DFT results

We ran DFT (r2SCAN) on Hf₂CrNi₉ (P4/mmm) and found that its calculated energy band gap is 0.00 eV.
When Eu2Ti2O7 (Fd-3m) is calculated with hybrid DFT (HSE06), the calculated energy band gap is 3.14 eV.
When CrRh₃ (Pm3̄m) is calculated with DFT (r2SCAN), the calculated energy band gap is 0.00 eV.
We ran r²SCAN+U on MgFeAl6Si2O12(BO3)2 (Pmc21) and found that its calculated energy band gap is 3.27 eV.